Calculated properties

formula  symmetry  case  method  remark  result
Tl2Na3Br5  No. 12  neutral vacant bromine site (Va_Br) (4-fold site), simulation box of 30 atoms  r2SCANh  -  calculated largest energy gap near the Fermi level 2.802 eV; calculated E_LUMO − E_HOMO 0.976 eV; total spin moment m_s of the cell 1 Bohr magnetons; max. atomic spin moment m_s 0.141 Bohr magnetons
CsMg4SbBi2  No. 123  neutral bismuth self-interstitial (Bi_i), simulation box of 32 atoms  HSE  doubtful  total spin moment m_s of the cell 0.000 Bohr magnetons; max. atomic spin moment m_s 0.000 Bohr magnetons
TiHf2S4Se2  -  neutral vacant sulfur site (Va_S) (next to 3 Hf) in a sheet, simulation box of 27 atoms  TPSS  -  total spin moment m_s of the cell 2 Bohr magnetons; max. atomic spin moment m_s 0.547 Bohr magnetons
Sn3InLa3  No. 12  (001) face, film 14.7 angstroms in thickness  r2SCAN+D3(BJ)  -  surface energy σ 0.9 J m⁻²